DFT results

formula	symmetry	system	theory	theoretical Eg [eV]
C22H16N2	P21/c	P = 0.5 GPa	r2SCAN+D3(BJ)	1.95